Calculated properties

SnCdAg₂Te₄ in I4̄; r2SCAN meta-GGA; D_calc: 5.85 g cm⁻³; ΔE vs. competing phases: -9 meV atom⁻¹; crystal binding energy relative to isolated atoms: 2.67 eV atom⁻¹
TlPO4 in Cmcm; r2SCAN+rVV10; D_calc: 6.44 g cm⁻³; ΔE vs. competing phases: -32 meV atom⁻¹; crystal binding energy relative to isolated atoms: 4.67 eV atom⁻¹
Bi₂Ca₄O₉ in P3̄c1; r2SCAN+rVV10; D_calc: 5.59 g cm⁻³; ΔE vs. competing phases: 14 meV atom⁻¹; crystal binding energy relative to isolated atoms: 4.95 eV atom⁻¹
barium germanate in P1̄; r2SCAN meta-GGA; D_calc: 4.96 g cm⁻³; ΔE vs. competing phases: 12 meV atom⁻¹; crystal binding energy relative to isolated atoms: 5.38 eV atom⁻¹ [experiment: BaGeO3 (hexagonal): density = 4.73 g/cm³]
Sn₂CuNa in Cmcm; r2SCAN meta-GGA; D_calc: 5.96 g cm⁻³; ΔE vs. competing phases: 41 meV atom⁻¹; crystal binding energy relative to isolated atoms: 2.98 eV atom⁻¹; N(EF): 0.27 per eV per atom
Ta₂Mn₄O₉ in P3̄c1; r2SCAN+U; D_calc: 6.84 g cm⁻³; ΔE vs. competing phases: -15 meV atom⁻¹ [experiment: density = 6.81 g/cm³ (hexagonal, Mn4Nb2O9 type, X-ray density)]
double perovskite MoMgBa₂O₆; r2SCAN+rVV10; D_calc: 6.21 g cm⁻³; ΔE vs. competing phases: -49 meV atom⁻¹; crystal binding energy relative to isolated atoms: 5.90 eV atom⁻¹
Fe₂Rb₄O₅ in C2/c; r2SCAN+U; D_calc: 4.04 g cm⁻³; ΔE vs. competing phases: 0 meV atom⁻¹
InMnNi₂ in Fm3̄m; r2SCAN meta-GGA; D_calc: 8.70 g cm⁻³; ΔE vs. competing phases: 52 meV atom⁻¹; crystal binding energy relative to isolated atoms: 3.93 eV atom⁻¹; N(EF): 0.85 per eV per atom
Rh₆ScP₄ in P6̄; r2SCAN+rVV10; D_calc: 8.56 g cm⁻³; ΔE vs. competing phases: 38 meV atom⁻¹; crystal binding energy relative to isolated atoms: 5.81 eV atom⁻¹; N(EF): 0.41 per eV per atom
MgFeAl₆Si₂O₁₈B₂ in Pmc2₁; r2SCAN+U; D_calc: 3.07 g cm⁻³; ΔE vs. competing phases: 0 meV atom⁻¹
Rh₃Ti₄ in I4/mmm; r2SCAN-L; D_calc: 7.84 g cm⁻³